First-principles data

Ti3Mn8Ga (P3m1), V substituting for Ti (next to 1 Ga, 12 Mn and 3 Ti), 1 in 9; DFT (LDA); density of states within about 0.4 eV of the Fermi level 1.164 states/eV per atom
CdSe (Fm-3m); DFT-PBEsol; lattice constant a 5.628 Å
Au$_{3}$Pd (#194); DFT (r2SCAN); volume 17 Å³ per atom
PtSeTe (#11); DFT-PBEsol; lattice constant a 5.013 Å; lattice constant b 3.915 Å; lattice constant c 6.755 Å
In2AlPSbAs (Pm); r2SCAN+rVV10; onset of strong absorption (10 per μm) 2.021 eV; reflectance at 589 nm 36.59 %; refractive index at 589 nm 3.971; extinction coefficient at 589 nm 0.585; refractive index at 193 nm 1.072; extinction coefficient at 193 nm 2.426
CaIrO3 (R-3), (0001) surface, 19.4 Å film; TASK; net moment 0.2 μB per atom
Li2Ba2SbBi (P-6m2), (11-20) surface, 4.9 Å film; hybrid DFT (HSE06); ionization potential 3.0 eV
Zn$_{2}$Ta$_{3}$N (#213), Zr on the Ta site, substitution level 1/12; PET-OMAD-S (machine-learned potential); substitution energy -0.4 eV
Ga$_{2}$IrLa$_{5}$ (#55), (100) surface plane, thickness t = 19.8 Å; DFT-PBEsol; surface energy 0.8 J/m²
SrRhGa (P4/nmm), (101) surface, 3.7 Å film; DFT (r2SCAN) (remark: doubtful); density of states within about 0.2 eV of the Fermi level 0.466 states/eV per atom
ordered In$_{0.375}$Al$_{0.625}$N (#8), Sn on the Al site (site 4 of 5), substitution level 1/10; HLE17 (remark: doubtful); net spin moment of the cell 0.333 μB; largest spin moment on one atom 0.049 μB
AgSb3 (R-3m), (10-10) surface, 12.1 Å film; r2SCAN+D3(BJ); calculated band gap 0.0 eV
chalcopyrite AgAlS2 (I-42d), Pd substituting for Al, 1 in 8; DFT (LDA) (remark: doubtful: the moment doesn't fit the electron count, so bands are partly filled on this k-mesh); net spin moment of the cell 1.598 μB; largest spin moment on one atom 0.510 μB
ZnNbTi$_{2}$ (#123), vanadium on the Nb site, substitution level 1/8; PET-OMat-S (machine-learned potential); substitution energy 0.3 eV
trirutile-type Ta$_{2}$NiO$_{6}$, Sn on the Ni site, substitution level 1/4; DFT-PBEsol; substitution energy -0.6 eV
Ga$_{8}$Ni$_{4}$Ca (#12), Cd on the Ga site (site 3 of 4), substitution level 1/16; DFT (LDA); density of states within about 0.4 eV of the Fermi level 0.395 states/eV per atom
ZnScMg$_{2}$ (#99), Cd on the Zn site, substitution level 1/8; hybrid DFT (HSE06); substitution energy 0.1 eV
Sr6N2OF3 (C2/m); DFT-PBEsol; shortest distance between two atoms 2.538 Å
Ba2LaTaO6 (R-3), Sr substituting for Ta, 1 in 4; DFT-PBEsol; calculated widest gap near the Fermi level 3.036 eV; calculated gap between filled and empty levels 0.086 eV
NiO2 (R-3m); LAK; calculated smallest direct gap 1.871 eV
IrGe$_{2}$ (#225); PET-OMAD-S (machine-learned potential); longitudinal speed of sound in a polycrystal 4.256 km/s; transverse speed of sound in a polycrystal 1.597 km/s; elastic Debye temperature 209.6 K
Mg$_{3}$BN$_{3}$ (#123), neutral native B interstitial, 56-atom host supercell; PBEsol0 (remark: doubtful); calculated widest gap near the Fermi level 1.625 eV
AgLaMg$_{2}$ (#216), Al on the Mg site (next to 4 Ag and 4 Mg), substitution level 1/16; PET-OMat-S (machine-learned potential); substitution energy -0.1 eV
ordered Cd$_{0.5}$Hg$_{0.5}$Te (#156), Bi on the Te site (site 4 of 6), substitution level 1/24; DFT-PBEsol (remark: doubtful: the moment doesn't fit the electron count, so bands are partly filled on this k-mesh); calculated gap between filled and empty levels 0.000 eV
Tl$_{9}$GdTe$_{6}$ (#87), Cd on the Tl site (9-fold site), substitution level 1/18; DFT (r2SCAN); substitution energy 0.7 eV
TaCoTe2 (P21/c); BEEF-vdW; density of states within about 0.4 eV of the Fermi level 0.723 states/eV per atom
AcNa$_{2}$RbI$_{6}$ (#146), Ti on the Ac site, substitution level 1/4; r2SCAN+D3(BJ)-ATM; net spin moment of the cell 1 μB; largest spin moment on one atom 1.001 μB
GaAuZr (#216), (110) surface plane, thickness t = 4.4 Å; r2SCAN+SOC (remark: doubtful: it includes the strain energy of another functional's geometry); surface energy 1.7 J/m²
SrSn4Se5 (C2/m); hybrid DFT (HSE06); calculated widest gap near the Fermi level 0.567 eV; calculated gap between filled and empty levels 0.567 eV
ordered Cd$_{0.4}$Hg$_{0.4}$Zn$_{0.2}$S (#119), (100) surface plane, thickness t = 6.1 Å; r2SCAN+SOC (remark: doubtful: it includes the strain energy of another functional's geometry); surface energy 0.4 J/m²
AuSrP (#109), (100) surface plane, thickness t = 10.7 Å; WC; calculated band gap 0.0 eV
Ru$_{3}$NbGe$_{2}$ (#123); DFT-PBEsol; density of states within about 0.2 eV of the Fermi level 0.558 states/eV per atom; shear modulus (Hill average) 84.09 GPa; Young's modulus (Hill average) 226.5 GPa; elastic constant C11 374.3 GPa; elastic constant C12 155.7 GPa; elastic constant C13 201.8 GPa